Simulation summary

With r2SCAN on HSE06 geometries, we obtain for the Li$_{Ga}$–V$_{O}$ center in β-gallium oxide (C2/m) (charge +1, spin 1/2, on the Ga site with 4 O at a mean 1.84 Å and the O site with 3 Ga at a mean 1.91 Å, about C1 symmetry, nucleus: O with 3 Ga at 1.86 to 1.90 Å, 2.9 Å from the atom with the most spin) (remark: in a test radical the isotropic part was over 25% off the all-electron value) an a$_{iso}$(¹⁷O) of -5.49 MHz and an anisotropic ¹⁷O hyperfine coupling constant b (A∥ = a + 2b) of -6.68 MHz.

Calculations on the F$_{O}$–V$_{O}$ center in tetragonal germanium dioxide (charge 0, spin 1/2, about C2v symmetry, nucleus: O with 3 Ge at 1.87 to 1.98 Å, 1.98 Å from the atom with the most spin, mean of 2 alike) with DD-PBE0 on HSE06 geometries yield an a$_{iso}$(¹⁷O) of -16.8 MHz, an anisotropic ¹⁷O hyperfine coupling constant b (A∥ = a + 2b) of -1.93 MHz, an eQV_zz/h at the ¹⁷O nucleus of 8.20 MHz and a N↑ − N↓ in the atom's Voronoi cell of 0.011 electrons.

With r2SCAN on HSE06 geometries, we obtain for a Cd$_{Zr}$ center in monoclinic zirconia (charge -1, spin 1/2, about C1 symmetry, nucleus: O with 3 Zr at 2.14 to 2.24 Å and 1 Cd at 2.34 Å, 2.68 Å from the atom with the most spin) (remark: this charge is never the stable one; in a test radical the isotropic part was over 25% off the all-electron value) an a$_{iso}$(¹⁷O) of -5.39 MHz and an anisotropic ¹⁷O hyperfine coupling constant b (A∥ = a + 2b) of -6.07 MHz.

Calculations on a Te$_{O}$ center in baddeleyite-type hafnium oxide (charge -1, spin 1/2, on the O site with 3 Hf at a mean 2.08 Å, about C1 symmetry, nucleus: O with 4 Hf at 2.10 to 2.27 Å, 2.1 Å from the atom with the most spin) with r2SCAN on HSE06 geometries (remark: in a test radical the isotropic part was over 25% off the all-electron value) yield an a$_{iso}$(¹⁷O) of -3.45 MHz and an anisotropic ¹⁷O hyperfine coupling constant b (A∥ = a + 2b) of -6.41 MHz.

With DD-PBE0 on HSE06 geometries, we obtain for La on Al's site next to Si on Al's site in alpha-Al2O3 (R-3c) (charge 0, spin 1/2, about C1 symmetry, nucleus: O with 1 Si at 1.71 Å, 2 Al at 1.83 to 1.93 Å and 1 La at 2.55 Å, 1.71 Å from the atom with the most spin) (remark: this charge is never the stable one) an a$_{iso}$(¹⁷O) of -121 MHz, an anisotropic ¹⁷O hyperfine coupling constant b (A∥ = a + 2b) of -12.6 MHz and a N↑ − N↓ in the atom's Voronoi cell of 0.083 electrons.

With PBEsol on HSE06 geometries, we obtain for the La$_{Hf}$–V$_{O}$ center in zircon-type hafnium silicate (charge 0, spin 1/2, about Cs symmetry, nucleus: O with 1 Si at 1.64 Å and 2 Hf at 2.11 to 2.32 Å, 3.29 Å from the atom with the most spin, mean of 2 alike) (remark: this charge is never the stable one) an a$_{iso}$(¹⁷O) of -4.26 MHz, an anisotropic ¹⁷O hyperfine coupling constant b (A∥ = a + 2b) of -1.90 MHz and a N↑ − N↓ in the atom's Voronoi cell of 0.023 electrons.

Calculations on the Zr$_{Si}$–Zr$_{Si}$ center in low quartz (silica) (charge +1, spin 1/2, about C1 symmetry, nucleus: O with 2 Zr at 2.10 to 2.17 Å, with the most spin) with DD-PBE0 on HSE06 geometries yield an a$_{iso}$(¹⁷O) of -51.2 MHz, an anisotropic ¹⁷O hyperfine coupling constant b (A∥ = a + 2b) of -133 MHz, an eQV_zz/h at the ¹⁷O nucleus of -15.8 MHz and a N↑ − N↓ in the atom's Voronoi cell of 0.933 electrons.

Calculations on an Ir$_{Ti}$ center in rutile (titanium dioxide) (charge +1, spin 1, about D2h symmetry, nucleus: O with 1 Ir at 1.91 Å and 2 Ti at 2.04 to 2.05 Å, 1.91 Å from the atom with the most spin, mean of 2 alike) with DD-PBE0 on HSE06 geometries yield an a$_{iso}$(¹⁷O) of -3.41 MHz, an anisotropic ¹⁷O hyperfine coupling constant b (A∥ = a + 2b) of -7.52 MHz, an eQV_zz/h at the ¹⁷O nucleus of -4.21 MHz and a N↑ − N↓ in the atom's Voronoi cell of 0.180 electrons.

With r2SCAN on HSE06 geometries, we obtain for the Sc$_{Mg}$–V$_{Mg}$ center in MgO (magnesium oxide) (charge +1, spin 1, about C2v symmetry, nucleus: O with 5 Mg at 2.04 to 2.08 Å, 3.04 Å from the atom with the most spin, mean of 2 alike) (remark: HSE06, which gave the structure, may spread the hole too far; in a test radical the isotropic part was over 25% off the all-electron value) an a$_{iso}$(¹⁷O) of -10.3 MHz and an anisotropic ¹⁷O hyperfine coupling constant b (A∥ = a + 2b) of -11.4 MHz.

With HSE06, we obtain for a vanadium-for-In substitution in c-indium oxide (charge 0, spin 1, on the In site with 6 O at a mean 2.19 Å, about C2 symmetry, nucleus: O with 1 V at 2.07 Å and 3 In at 2.17 to 2.25 Å, 2.07 Å from the atom with the most spin, mean of 2 alike) an a$_{iso}$(¹⁷O) of 2.17 MHz, an anisotropic ¹⁷O hyperfine coupling constant b (A∥ = a + 2b) of 1.09 MHz, an eQV_zz/h at the ¹⁷O nucleus of 1.87 MHz, an asymmetry parameter η of 0.47, a N↑ − N↓ in the atom's Voronoi cell of 0.007 electrons and a s contribution to the site's PAW-sphere spin magnetisation of -0.001 electrons.

With DD-PBE0 on HSE06 geometries, we obtain for the Ge$_{Y}$–O$_{i}$ center in C-type yttrium oxide (charge +2, spin 1/2, on the Y site with 6 O at a mean 2.28 Å, about C1 symmetry, nucleus: O with 3 Y at 2.26 to 2.35 Å and 1 O at 2.58 Å, with the most spin) an a$_{iso}$(¹⁷O) of -43.3 MHz, an anisotropic ¹⁷O hyperfine coupling constant b (A∥ = a + 2b) of -125 MHz, an eQV_zz/h at the ¹⁷O nucleus of -14.9 MHz and a N↑ − N↓ in the atom's Voronoi cell of 0.847 electrons.